DFT results

Formula	Space group	System	Method	Remark	Result
zircon erbium vanadate	-	free carriers (electrons)	r2SCAN + SOC	-	thermopower at 300 K for a doping level of 1e+18 cm⁻³ -517 uV/K; thermopower at 300 K for a doping level of 1e+19 cm⁻³ -321 uV/K; thermopower at 300 K for a doping level of 1e+20 cm⁻³ -141 uV/K; thermopower at 300 K for a doping level of 1e+21 cm⁻³ -38 uV/K
Al5O3N3	Pmm2, No. 25	holes	r2SCAN + SOC	-	thermopower at 300 K for a doping level of 1e+18 cm⁻³ 730 uV/K; thermopower at 300 K for a doping level of 1e+19 cm⁻³ 531 uV/K; thermopower at 300 K for a doping level of 1e+20 cm⁻³ 331 uV/K; thermopower at 300 K for a doping level of 1e+21 cm⁻³ 121 uV/K
rhodium diarsenide	P21/c, No. 14	holes	HSE06 + SOC	-	thermopower at 300 K for a doping level of 1e+18 cm⁻³ 523 uV/K; thermopower at 300 K for a doping level of 1e+19 cm⁻³ 333 uV/K; thermopower at 300 K for a doping level of 1e+20 cm⁻³ 174 uV/K; thermopower at 300 K for a doping level of 1e+21 cm⁻³ 45 uV/K
Bi3SbSe6	P21/m	holes	HSE06 + SOC	-	thermopower at 300 K for a doping level of 1e+18 cm⁻³ 582 uV/K; thermopower at 300 K for a doping level of 1e+19 cm⁻³ 385 uV/K; thermopower at 300 K for a doping level of 1e+20 cm⁻³ 196 uV/K; thermopower at 300 K for a doping level of 1e+21 cm⁻³ 34 uV/K
rocksalt strontium monotelluride	-	free carriers (electrons)	r2SCAN + SOC	-	thermopower at 300 K for a doping level of 1e+18 cm⁻³ -482 uV/K; thermopower at 300 K for a doping level of 1e+19 cm⁻³ -286 uV/K; thermopower at 300 K for a doping level of 1e+20 cm⁻³ -115 uV/K; thermopower at 300 K for a doping level of 1e+21 cm⁻³ -28 uV/K
clinoenstatite (magnesium metasilicate)	-	free carriers (electrons)	r2SCAN + SOC	-	thermopower at 300 K for a doping level of 1e+18 cm⁻³ -388 uV/K; thermopower at 300 K for a doping level of 1e+19 cm⁻³ -198 uV/K; thermopower at 300 K for a doping level of 1e+20 cm⁻³ -61 uV/K
Ag3VS4	Pmn21	electrons	HSE06 + SOC	-	thermopower at 300 K for a doping level of 1e+18 cm⁻³ -702 uV/K; thermopower at 300 K for a doping level of 1e+19 cm⁻³ -503 uV/K; thermopower at 300 K for a doping level of 1e+20 cm⁻³ -307 uV/K; thermopower at 300 K for a doping level of 1e+21 cm⁻³ -119 uV/K
zinc diphosphide	Pna21, No. 33	free carriers (electrons)	r2SCAN + SOC	-	thermopower at 300 K for a doping level of 1e+18 cm⁻³ -524 uV/K; thermopower at 300 K for a doping level of 1e+19 cm⁻³ -328 uV/K; thermopower at 300 K for a doping level of 1e+20 cm⁻³ -148 uV/K; thermopower at 300 K for a doping level of 1e+21 cm⁻³ -45 uV/K
CaScO(AsO4)	C2/c, No. 15	free carriers (electrons)	r2SCAN + SOC	-	thermopower at 300 K for a doping level of 1e+18 cm⁻³ -408 uV/K; thermopower at 300 K for a doping level of 1e+19 cm⁻³ -217 uV/K; thermopower at 300 K for a doping level of 1e+20 cm⁻³ -72 uV/K
BaCuTeF	P4/nmm	holes	r2SCAN + SOC	The undoped crystal's own electrons and holes change the coefficient by 10 μV/K or more up to 10¹⁸ per cm³ at 900 K, and the second set's often at heavier doping and lower temperature too. Those values hang on the gap, and on giving electrons and holes the same relaxation time. r2SCAN usually makes a gap too narrow. HSE06 gives these bands a gap of 1.72 eV	thermopower at 300 K for a doping level of 1e+18 cm⁻³ 495 uV/K; thermopower at 300 K for a doping level of 1e+19 cm⁻³ 297 uV/K; thermopower at 300 K for a doping level of 1e+20 cm⁻³ 112 uV/K; thermopower at 300 K for a doping level of 1e+21 cm⁻³ 45 uV/K
ordered Hg0.5Zn0.5S	Cm, No. 8	free carriers (electrons)	r2SCAN + SOC	-	thermopower at 300 K for a doping level of 1e+18 cm⁻³ -225 uV/K; thermopower at 300 K for a doping level of 1e+19 cm⁻³ -79 uV/K; thermopower at 300 K for a doping level of 1e+20 cm⁻³ -24 uV/K
Ba2Bi2O7	Imma, No. 74	free carriers (electrons)	HSE06 + SOC	-	thermopower at 300 K for a doping level of 1e+18 cm⁻³ -352 uV/K; thermopower at 300 K for a doping level of 1e+19 cm⁻³ -168 uV/K; thermopower at 300 K for a doping level of 1e+20 cm⁻³ -48 uV/K
Sc2(SeO3)3	P63/m	electrons	HSE06 + SOC	-	thermopower at 300 K for a doping level of 1e+18 cm⁻³ -528 uV/K; thermopower at 300 K for a doping level of 1e+19 cm⁻³ -331 uV/K; thermopower at 300 K for a doping level of 1e+20 cm⁻³ -152 uV/K; thermopower at 300 K for a doping level of 1e+21 cm⁻³ -34 uV/K
Mg2AsPO7	Cm, No. 8	holes	HSE06 + SOC	-	thermopower at 300 K for a doping level of 1e+18 cm⁻³ 672 uV/K; thermopower at 300 K for a doping level of 1e+19 cm⁻³ 474 uV/K; thermopower at 300 K for a doping level of 1e+20 cm⁻³ 280 uV/K; thermopower at 300 K for a doping level of 1e+21 cm⁻³ 109 uV/K
caesium tribromide	Pnma, No. 62	free carriers (electrons)	r2SCAN + SOC	The electrons are so heavy that they may hop rather than move in bands, which the calculation assumes	thermopower at 300 K for a doping level of 1e+18 cm⁻³ -753 uV/K; thermopower at 300 K for a doping level of 1e+19 cm⁻³ -555 uV/K; thermopower at 300 K for a doping level of 1e+20 cm⁻³ -357 uV/K; thermopower at 300 K for a doping level of 1e+21 cm⁻³ -162 uV/K
yttrium oxide hydroxide	P21/m, No. 11	holes	r2SCAN + SOC	-	thermopower at 300 K for a doping level of 1e+18 cm⁻³ 607 uV/K; thermopower at 300 K for a doping level of 1e+19 cm⁻³ 410 uV/K; thermopower at 300 K for a doping level of 1e+20 cm⁻³ 218 uV/K; thermopower at 300 K for a doping level of 1e+21 cm⁻³ 61 uV/K
KAl2(PO4)2F·4H2O	Pba2, No. 32	holes	HSE06 + SOC	The holes are so heavy that they may hop rather than move in bands, which the calculation assumes	thermopower at 300 K for a doping level of 1e+18 cm⁻³ 807 uV/K; thermopower at 300 K for a doping level of 1e+19 cm⁻³ 609 uV/K; thermopower at 300 K for a doping level of 1e+20 cm⁻³ 410 uV/K; thermopower at 300 K for a doping level of 1e+21 cm⁻³ 208 uV/K
NH4VO2(SO4)·3H2O	P21, No. 4	holes	HSE06 + SOC	The holes are so heavy that they may hop rather than move in bands, which the calculation assumes	thermopower at 300 K for a doping level of 1e+18 cm⁻³ 786 uV/K; thermopower at 300 K for a doping level of 1e+19 cm⁻³ 588 uV/K; thermopower at 300 K for a doping level of 1e+20 cm⁻³ 389 uV/K; thermopower at 300 K for a doping level of 1e+21 cm⁻³ 186 uV/K
AgCuHgSnTe4	I-4, No. 82	free carriers (electrons)	HSE06 + SOC	-	thermopower at 300 K for a doping level of 1e+18 cm⁻³ -173 uV/K; thermopower at 300 K for a doping level of 1e+19 cm⁻³ -119 uV/K; thermopower at 300 K for a doping level of 1e+20 cm⁻³ -44 uV/K
K2GeAs2	Ibam	holes	r2SCAN + SOC	The undoped crystal's own electrons and holes change the coefficient by 10 μV/K or more up to 10¹⁸ per cm³ at 900 K, and the second set's often at heavier doping and lower temperature too. Those values hang on the gap, and on giving electrons and holes the same relaxation time. r2SCAN usually makes a gap too narrow. HSE06 gives these bands a gap of 1.58 eV	thermopower at 300 K for a doping level of 1e+18 cm⁻³ 569 uV/K; thermopower at 300 K for a doping level of 1e+19 cm⁻³ 372 uV/K; thermopower at 300 K for a doping level of 1e+20 cm⁻³ 190 uV/K; thermopower at 300 K for a doping level of 1e+21 cm⁻³ 66 uV/K
Li2La2Ti3O10	I4/mmm	holes	HSE06 + SOC	-	thermopower at 300 K for a doping level of 1e+18 cm⁻³ 734 uV/K; thermopower at 300 K for a doping level of 1e+19 cm⁻³ 536 uV/K; thermopower at 300 K for a doping level of 1e+20 cm⁻³ 344 uV/K; thermopower at 300 K for a doping level of 1e+21 cm⁻³ 173 uV/K
Pb2(HF2)(PF6)F2	P-1	electrons	HSE06 + SOC	-	thermopower at 300 K for a doping level of 1e+18 cm⁻³ -730 uV/K; thermopower at 300 K for a doping level of 1e+19 cm⁻³ -531 uV/K; thermopower at 300 K for a doping level of 1e+20 cm⁻³ -333 uV/K; thermopower at 300 K for a doping level of 1e+21 cm⁻³ -140 uV/K
YBO2Se	Cmc21	electrons	r2SCAN + SOC	-	thermopower at 300 K for a doping level of 1e+18 cm⁻³ -600 uV/K; thermopower at 300 K for a doping level of 1e+19 cm⁻³ -402 uV/K; thermopower at 300 K for a doping level of 1e+20 cm⁻³ -210 uV/K; thermopower at 300 K for a doping level of 1e+21 cm⁻³ -66 uV/K
CuInSiTe4	I-4, No. 82	free carriers (electrons)	r2SCAN + SOC	The undoped crystal's own electrons and holes change the coefficient by 10 μV/K or more up to 10¹⁸ per cm³ at 900 K, and the second set's often at heavier doping and lower temperature too. Those values hang on the gap, and on giving electrons and holes the same relaxation time. r2SCAN usually makes a gap too narrow. HSE06 gives these bands a gap of 1.51 eV	thermopower at 300 K for a doping level of 1e+18 cm⁻³ -524 uV/K; thermopower at 300 K for a doping level of 1e+19 cm⁻³ -328 uV/K; thermopower at 300 K for a doping level of 1e+20 cm⁻³ -152 uV/K; thermopower at 300 K for a doping level of 1e+21 cm⁻³ -51 uV/K